First-principles data

## Ga3AlP2Sb2 [Cm, No. 8]
PET-OMat-S (machine-learned potential) results
volume: 25.2 Å³/atom

## Ta2CuAgS4 [P3m1, No. 156], 2/2 superlattice
MACE-MPA-0 (machine-learned potential) results
volume: 17.7 Å³/atom

## AgTaO3 [R-3c]
DFT-r2SCAN results
average electron effective mass: 0.47 m₀

## InAlN2 [P3m1, No. 156]
GW (G0W0 from PBE) results
calculated band gap: 2.02 eV
experiment: Al0.5In0.5N (alloy, wurtzite, P63mc): optical gap = 2.56 eV (film, sputtered on sapphire, degenerate n-type 10^20-10^21 cm-3, Burstein-Moss shifted)